DFT results

0.25 ML O(hcp)/Ru(0001)-(2×2), I atom (bonded to Hf, and to Ru of the surface) of intact adsorbed HfI4, 0.99 nm⁻² coverage / r2SCAN on r2SCAN+rVV10 geometries (remark: partly dissociated, with a bond stretched by over 18%; a bond of the surface opens) / Bader charge on I in the ground state: -0.37 e / QTAIM charge of I in the presence of the core hole, including the hole's charge: 0.04 e / Bader electrons gained by the adsorbate upon core-hole creation (overestimates the charge transfer): 0.71
Rh (Fm-3m), I trapped at a vacancy, I next to 12 Rh / r2SCAN meta-GGA / net Bader charge of iodine: 0.25 e / Bader atomic volume of iodine: 17.0 Å3
adsorbate-free Co(0001), I atom (bonded to 3 Co of the surface) of reacted EtI (split into C2H5 (on Co) and I (on Co)), 1.19 nm⁻² coverage / r2SCAN on r2SCAN+rVV10 geometries (remark: other products may be lower) / Bader charge on I in the ground state: -0.35 e / QTAIM charge of I in the presence of the core hole, including the hole's charge: 0.01 e / Bader electrons gained by the adsorbate upon core-hole creation (overestimates the charge transfer): 0.69
adsorbate-free Mo(110), I atom (bonded to Hf, and to 3 Mo of the surface; one of 3 alike) of intact adsorbed HfI4, 0.89 nm⁻² coverage / r2SCAN on r2SCAN+rVV10 geometries (remark: partly dissociated, with a bond stretched by over 18%) / Bader charge on I in the ground state: -0.52 e / QTAIM charge of I in the presence of the core hole, including the hole's charge: -0.14 e / Bader electrons gained by the adsorbate upon core-hole creation (overestimates the charge transfer): 0.73 / CLS_max − CLS_min for I 3d5/2 over like atoms (initial state): 0.19 eV
gaseous iodine pentafluoride (IF5), I atom (bonded to 5 F), molecule in vacuo / r2SCAN on r2SCAN+rVV10 geometries / Bader charge on I in the ground state: 3.06 e / QTAIM charge of I in the presence of the core hole, including the hole's charge: 2.96 e
hydroxyl-covered monoclinic HfO2(-111) with OH densities of 2.3 nm⁻² (terminal) and 2.3 nm⁻² (bridging), I atom (in HfI3; bonded to Hf) of the adsorbed product of the step O-H* + HfI4 → O-HfI3* + HI, 0.76 nm⁻² coverage / r2SCAN on r2SCAN+rVV10 geometries (remark: the product may have lower forms) / Bader charge on I in the ground state: -0.57 e / QTAIM charge of I in the presence of the core hole, including the hole's charge: 0.14 e / Bader electrons gained by the adsorbate upon core-hole creation (overestimates the charge transfer): 0.23
β-Si3N4 (0001) facet functionalized with NH2 at 6.0/nm² and NH at 6.0/nm², I atom (bonded to Hf; accepting 2 H bonds from N; one of 4 alike) of intact adsorbed HfI4, 0.67 nm⁻² coverage / r2SCAN on r2SCAN+rVV10 geometries / Bader charge on I in the ground state: -0.54 e / QTAIM charge of I in the presence of the core hole, including the hole's charge: 0.09 e / Bader electrons gained by the adsorbate upon core-hole creation (overestimates the charge transfer): 0.13 / CLS_max − CLS_min for I 3d5/2 over like atoms (initial state): 0.22 eV